Within optB88-vdW//rev-vdW-DF2, the reaction CH3CCH2N(CH3)CH3* → N(CH3)2* + CH3CCH2* on Al-terminated Ni2Al3(10-11) (remark: the same calculation in rev-vdW-DF2 missed its lab check) is found to have a forward activation barrier from the adsorbed reactant of 0.69 eV. Interstitial Ti in Nb2N (space group P-31m) was studied in r2SCAN meta-GGA, where its Bader charge on Ti equals 0.48 e, its Ti site moment, m(Ti) equals 0 μ_B, its defect relaxation volume equals 18.4 Å3, its closest Ti-N contact equals 2.22 Å and its closest Ti-Nb contact equals 2.30 Å. Within DFT (PBEsol), a single Hf adatom on Ag(100) (remark: the same calculation in r2SCAN+rVV10 missed its lab check on metal adatoms) is found to have an energy of adsorption from the free atom (negative for stable adsorption) of -4.169 eV. Within r²SCAN+rVV10, a loss peak (mostly the O-C stretch of CH3 bonded to O) in the infrared difference spectrum (after less before, reacting groups only, field normal to the surface, 20 cm-1 line width) of the step OMe* + H* → MeOH (earlier: MeOH dissociates at a bond to H) on bare Rh(111) (1.0 nm² cell) (remark: such values missed their lab check in r2SCAN+rVV10; the product may have lower forms) is found to have a wave number (harmonic) of 1014 cm^-1. Vacancy-mediated migration of Mn in AuAl2 (space group Fm-3m) (on the Al sublattice, in a pair with one Al vacancy) was studied in PBEsol on r²SCAN geometries (remark: not checked against measurements), where its E_b(solute–vacancy), with E_b > 0 for attraction equals 0.02 eV. The recoil ejection of SiO2 from the surface of Si0.5Ge0.5(100)-(2×1) with one H per dimer atom plus 3.3 additional O per nm² (Si at z_top − 2.69 Å (z_top = highest atom), SiO2 kicked as one unit along the outward normal with its shared ligands, bonded to the surface via 1 Si-Ge, 1 Si-O and 2 O-Si, A = 1.22 nm², T = 0 K, 16.15 eV recoil, single trajectory, fragment = kicked atoms + ligands that went with them − any that came off) was studied in r²SCAN molecular dynamics, where its peak force opposing the fragment's departure equals 7.98 eV/Å and its rise of the departing fragment at the peak restoring force equals 0.53 Å. The band of the symmetric Mo-C stretch of CH bonded to two C and two Mo (mixed with the Mo-C stretch of CH bonded to two C and Mo; skeletal bend at CH bonded to two C and two Mo; one mode per cell) at the reacting site after the step RuCp2 → Ru(C5H5)* + C5H5* on pristine Mo(110) (1.1 nm² surface cell) was studied in r²SCAN+rVV10 (remark: the product may have lower forms), where its ⟨d⟩ of the stretching bonds equals 2.355 Å, its longitudinal Cartesian force constant between the bonded atoms equals 2.9 eV/Å² and its fraction of the band's vibrational character from the assigned motion equals 34 %. ZnO:Hf (P63mc, [Hf] = 2.6×10²¹ cm⁻³, 6.25% of Zn sites) (periodic impurity array (q = 0), undoped r2SCAN latt. params., site sym. 3m, w/o SOC) was studied in r2SCAN meta-GGA (remark: not checked against measurements; another form is close in energy, and other methods may prefer it), where its doping-induced shift of the lowest VBM-derived level equals -0.555 eV, its spectral weight of the lowest sublevel of the split valence band edge equals 8 %, its energy shift upon doping of the second-lowest component of the split valence band maximum equals 0.002 eV and its share of the valence-band-edge spectral weight in the second-lowest split level equals 64 %. Within LAK on r²SCAN geometries, an O atom (bonded to 2 In and 1 Ga at 1.81 to 2.16 Å) in amorphous In-Ga mixed oxide with a molar In-to-Ga ratio of 1:1 (melt-quench model no. 5, without defects) (remark: such values missed their lab check; a learned potential made the glass) is found to have a nuclear quadrupole coupling constant C_Q of ¹⁷O of -4.00 MHz. A complex of the O vacancy and Hf-site Ba in monoclinic HfO2 (space group P21/c) (charge 0, on the O site with 3 Hf at 2.04 to 2.14 Å, atom: Ba with 8 O at 2.38 to 3.24 Å, part of the defect) was studied in r2SCAN meta-GGA, where its Ba Bader charge q (ground state) equals 1.56 e. Within LAK on r²SCAN+rVV10 geometries, 2H-WS2 (P63/mmc) with Fe on 4.17% of the W sites (7.7×10²⁰ cm⁻³) (bulk layered crystal, periodic array of neutral dopants, at the undoped r2SCAN+rVV10 lattice, site symmetry -6m2, no spin-orbit coupling) (remark: not checked against measurements; another form is close in energy, and other methods may prefer it; the valence band edge is ill-defined) is found to have a centroid of the second-lowest minority-spin Fe d band in the conduction band, measured from the valence band maximum of 2.08 eV, a minimum of the second-lowest minority-spin Fe d-derived conduction-band level relative to the valence band maximum of 1.98 eV, an E_top of the second-lowest minority-spin Fe-d resonance in the conduction band, relative to the valence-band maximum of 2.15 eV, an occupation of the second-lowest minority-spin Fe d level in the CB of 0.0 % and a Fe-projected weight of the second-lowest minority-spin Fe d level in the conduction band of 45 %. Within r2SCAN meta-GGA, a complex of the N vacancy and N-site O in β-Si3N4 (space group P63/m) (3-fold Si-coordinated N site (mean distance 1.73 Å) and 3-fold Si-coordinated N site (mean distance 1.74 Å), total magnetic moment 1 μB for q = +1 and 0 μB for q = 0) (remark: one charge is never the lowest (negative U); such energies were too low in their lab check) is found to have a vertical emission energy for radiative capture of an electron by the defect in charge state +1 of 2.73 eV, a vertical absorption energy for exciting an electron from the defect at charge 0 to the conduction band of 4.74 eV, a vertical luminescence energy for valence-band hole capture, initial defect charge 0 of 0.25 eV and a vertical absorption energy for exciting a valence band electron to the defect at charge +1 of 2.25 eV. thermal ALD Co from (EtCp)2Co and HCHO on Co(0001) substrates (doses: 10 Pa for 2 s then 100 Pa for 10 s, with 5 s purges) was studied in a mean-field microkinetic model on RPBE//rev-vdW-DF2 (worse than guessing on published processes) (remark: this model missed its lab check; the model has no sink for the precursor's carbon, so any that stays limits growth; saturation is unsure, as dense layers rebuild the surface; no growth of Co; that may be false, as this functional puts deposition too far uphill), where its net growth per cycle (GPC) of Co at 100 °C equals 0.00 atoms/nm², its net growth per cycle (GPC) of Co at 200 °C equals 0.00 atoms/nm², its net growth per cycle (GPC) of Co at 300 °C equals 0.00 atoms/nm² and its net growth per cycle (GPC) of Co at 400 °C equals 0.00 atoms/nm². Within PBEsol on HSE06 geometries, Hg on In's site in bixbyite In2O3 (space group Ia-3) (charge 0, spin 1/2, on the In site with 6 O at a mean 2.19 Å, about C2 symmetry, nucleus: In with 6 O at 2.12 to 2.23 Å, 2.23 Å from the atom with the most spin, mean of 2 alike) (remark: the isotropic part lacks core polarization) is found to have a ¹¹⁵In isotropic hyperfine constant of -52.4 MHz and a b(¹¹⁵In) (A∥ = a + 2b) of -0.56 MHz. Within rev-vdW-DF2, the reaction IrH(PF3)4* → IrH(PF3)3* + PF3* on Ir(111) precovered with 5.0 P per nm² (1.61 nm² cell) (remark: this method puts whole depositions too far uphill; the surface itself rearranges; the layer rearranges into a higher form than its reference, and a lower one may exist) is found to have a reaction energy with each species adsorbed separately of -1.25 eV. Within HSE06 hybrid DFT, P on C's site next to Sc on Si's site in 4H-SiC (space group P63mc) (4H polytype, charge +1, spin 1/2, on the quasi-cubic site of C and the quasi-cubic site of Si, about Cs symmetry, nucleus: Si with 4 C at 1.86 to 1.88 Å, 1.86 Å from the atom with the most spin, mean of 2 alike) (remark: the isotropic part lacks core polarization) is found to have a ²⁹Si Fermi contact term of 29.5 MHz and an A_dip(²⁹Si) (A∥ = A_iso + 2A_dip) of 0.50 MHz. A complex of Al-site Zn and Al-site Ti in AlN (charge 0, atom: Zn with 4 N at 2.00 to 2.07 Å, part of the defect) was studied in PBEsol ΔSCF on r²SCAN geometries (remark: such values missed their lab check, which had only other elements), where its Zn 2p BE shift referenced to the zinc-on-aluminum defect with charge -1 equals 0.63 eV. The band of the S-H stretch of hydrogen-bonded SH2 bonded to Zn (the higher in wavenumber of 2 such; one mode per cell) at the reacting site after the step S-H* + MoO2Cl2 → S-MoO2Cl* + HCl on zinc-blende ZnS(110) slab bearing two intact H2S, one SH and one H for every three surface Zn atoms (1.2 nm² surface cell) was studied in r²SCAN+rVV10 (remark: the product may have lower forms; rough for a hydrogen-bonded group), where its fundamental frequency in the Morse oscillator model equals 2423 cm^-1. N vacancy close to the Si(111)/Si3N4 interface (layer: amorphous Si3N4, distance from interface 1: 1.2 Å, bonded atoms: 3 Si) was studied in HSE06 hybrid DFT (remark: one site in one model; this method missed its lab check), where its isotropic Si-29 hyperfine coupling constant of the atom with the largest spin density, charge state 0 equals -678.7 MHz. The reaction Ga(SCH3)2* + CH3SH(g) → Ga(SCH3)3* + H* (on O) at a top Ga atom (originally bonded to 3 O) on bare (010) face of beta-phase Ga2O3 (1.37 nm² supercell) was studied in rev-vdW-DF2//r²SCAN+rVV10 (remark: not checked against measurements; a state may be metastable; the surface is metastable, as it has a lower form), where its ΔE of ligand uptake equals -1.36 eV. O_i defect in amorphous In-Ga-Zn oxide, cation ratio In:Ga:Zn = 1:1:2 (site average) was studied in HSE06 + transition-state theory with r²SCAN prefactors (remark: a learned potential made the glass; not checked against measurements; it may sooner change its charge at most sites; a lower hop is often missed), where its lg of the lowest-barrier O-O bond exchange rate to another O pair in s⁻¹, charge 0, at 100 °C equals -6.1, its lg of the lowest-barrier O-O bond exchange rate to another O pair in s⁻¹, charge 0, at 250 °C equals -0.6 and its lg of the lowest-barrier O-O bond exchange rate to another O pair in s⁻¹, charge 0, at 400 °C equals 2.5. gaseous Ti(NMe2)3(O2CH) (name: tris(dimethylamido)(formato)titanium) was studied in G0W0@ωB97X-D3(BJ)//ωB97X-D3(BJ) (remark: not checked against measurements), where its binding energy of the occupied level numbered 19 from the HOMO, degenerate sets counted once equals 22.7 eV, its binding energy of the occupied level numbered 20 from the HOMO, degenerate sets counted once equals 27.0 eV, its binding energy of the occupied level numbered 21 from the HOMO, degenerate sets counted once equals 30.0 eV and its binding energy of the occupied level numbered 22 from the HOMO, degenerate sets counted once equals 33.0 eV. Si-site Ag in alpha-quartz SiO2 (charge +1, spin 1, about C1 symmetry, nucleus: Ag with 4 O at 1.89 to 2.23 Å, part of the defect, 2.23 Å from the atom with the most spin) was studied in PBEsol on HSE06 geometries (remark: transition-metal guests' couplings missed their lab check; a lower, rearranged state exists; may be spin-contaminated; the orbital term is left out, and may be large), where its silver-107 anisotropic hyperfine interaction parameter b (with A∥ = a + 2b) equals 5.68 MHz. a bilayer of H-MoSTe (S-Mo-Te from the bottom) in AbA CbC stacking (site order: bottom to top, uppercase = anion) was studied in rev-vdW-DF2 (remark: not checked against measurements; rough, as the gap is nearly or fully closed), where its change in electrostatic potential from the bottom vacuum to the top vacuum equals 2521.6 mV, its interlayer shear mode of rigid layers equals 13.0 cm^-1 and its rigid-layer breathing mode frequency equals 27.9 cm^-1.